PBEsol on HSE06 geometries predicts that Ca at the Al position adjacent to Mg at the Al position in alpha-Al2O3 in R-3c (charge -1, spin 1/2, about C1 symmetry, nucleus: Ca with 6 O at 2.08 to 2.33 Å, part of the defect, 2.12 Å from the atom with the most spin) (remark: the isotropic part lacks core polarization) has a ⁴³Ca Fermi-contact hyperfine constant of -7.78 MHz and an anisotropic ⁴³Ca hyperfine constant b (A∥ = a + 2b) of -4.79 MHz.
HSE06 hybrid DFT gives Ca at the Sn position in rutile SnO2 (charge -1, spin 1/2, about Cs symmetry, nucleus: Ca with 6 O at 2.19 to 2.37 Å, part of the defect, 2.37 Å from the atom with the most spin) (remark: the isotropic part lacks core polarization) a ⁴³Ca Fermi-contact hyperfine constant of 2.43 MHz and an anisotropic ⁴³Ca hyperfine constant b (A∥ = a + 2b) of -0.11 MHz.